First-principles data

crystal & system & functional & remark & Φ_(surface+adsorbate) [eV] \\
\hline
Mo(110) surface with a 1/2 ML (2×1) oxygen overlayer in threefold sites & intact adsorbed HfCp2Me2, coverage 0.89 per nm² & r2SCAN on r2SCAN+rVV10 geometries & at best metastable, as a reacted form is lower & 3.21 \\
(2×2)-O/Ru(0001) (0.25 ML, hcp hollow) & intact adsorbed SiH3(NiPr2), coverage 0.99 per nm² & r2SCAN on r2SCAN+rVV10 geometries & at best metastable, as a reacted form is lower & 4.24 \\